{"compound": "SnSi3CGe3", "space_group": "Pm, no. 6", "system": "bismuth incorporated on the germanium sublattice (Bi_Ge) (site 3 of 6), 1-in-12 replacement", "method": "r2SCAN", "substitution energy [eV]": 1.5}
{"compound": "hexagonal Sb2Te", "space_group": "P-3m1", "system": "Sn substituting for Sb (site 1 of 3), 1 in 24", "method": "rVV10", "substitution energy [eV]": 0.1}
{"compound": "BaPd2Bi3", "space_group": "R-3m, no. 166", "system": "neutral vacancy on the barium sublattice (V_Ba), 24-atom host supercell, chemical potentials taken from the elemental phases", "method": "PBEsol", "defect formation energy [eV]": 3.4}
{"compound": "V2SeS3H2", "space_group": "Pm, no. 6", "method": "vdW-DF2", "remark": "doubtful", "m_e* [m₀]": 1.32}